## ZnAuYLa (F$\bar{4}$3m)
DFT (PBEsol) results
formation enthalpy: -0.5 eV atom⁻¹

## Ca2Ir2GaSi (P4mm)
WC results
formation enthalpy: -0.7 eV atom⁻¹

## YAg4Al (F-43m)
revTPSS results
remark: doubtful: it includes the strain energy of another functional's geometry
formation enthalpy: -0.2 eV atom⁻¹

## YKS$_2$ (P$\bar{3}$m1)
PET-OMAD-S+D3(BJ) (machine-learned potential) results
formation enthalpy: -2.0 eV atom⁻¹

## Tl$_2$O$_6$BrCl (R3m)
DFT (PBEsol) results
formation enthalpy: -0.3 eV atom⁻¹

## Pd$_4$GeSi (P4mm)
DFT (r2SCAN) results
formation enthalpy: -0.6 eV atom⁻¹

## Sn$_2$CdBeSb$_3$As (Cm)
DFT (PBEsol) results
formation enthalpy: 0.0 eV atom⁻¹

## Al$_7$Y$_2$Mg (P$\bar{4}$m2)
r2SCAN+D3(BJ)-ATM results
formation enthalpy: -0.3 eV atom⁻¹

## TiTa3V2N6 (R32)
hybrid DFT (HSE06) results
formation enthalpy: -1.3 eV atom⁻¹

## InAl4N3As2 (R3m)
hybrid DFT (HSE06) results
formation enthalpy: -0.5 eV atom⁻¹

## Al$_2$GaBN$_4$ (R3m)
DFT (PBEsol) results
formation enthalpy: -1.0 eV atom⁻¹

## HfTaNb (P3m1)
PBEsol+SOC results
remark: doubtful: it includes the strain energy of another functional's geometry
formation enthalpy: 0.0 eV atom⁻¹

## AlVTa (Imma)
LAK results
formation enthalpy: -0.3 eV atom⁻¹

## Ga$_2$InSbAs$_2$ (Cm)
DFT (r2SCAN) results
formation enthalpy: -0.3 eV atom⁻¹

## In4NP2As (Pmm2)
OFR2 results
formation enthalpy: -0.2 eV atom⁻¹

## PtLaGe (P6$_3$/mmc)
DFT (PBEsol) results
formation enthalpy: -1.1 eV atom⁻¹

## AuCdAlS3 (Cm)
DFT (r2SCAN) results
formation enthalpy: -0.7 eV atom⁻¹

## Pt$_3$B$_2$ (R$\bar{3}$c)
hybrid DFT (HSE06) results
remark: doubtful: it includes the strain energy of another functional's geometry
formation enthalpy: -0.3 eV atom⁻¹

## TeSe$_2$ (C2)
PET-MAD-S 1.6 (machine-learned potential) results
remark: doubtful: it includes the strain energy of another functional's geometry
formation enthalpy: 0.0 eV atom⁻¹

## BeZnSe$_2$ (I$\bar{4}$2d)
r2SCAN+D3(BJ)-ATM results
formation enthalpy: -0.9 eV atom⁻¹

## Ca2SbI (R-3m)
LAK results
remark: doubtful: it includes the strain energy of another functional's geometry
formation enthalpy: -1.4 eV atom⁻¹

## BaRh3B2 (P6/mmm)
hybrid DFT (HSE06) results
formation enthalpy: -0.6 eV atom⁻¹

## NbTaSrBa$_3$Se$_9$ (P3m1)
DFT (PBEsol) results
formation enthalpy: -1.3 eV atom⁻¹

## VInSbF6 (P3)
rVV10 results
formation enthalpy: -2.3 eV atom⁻¹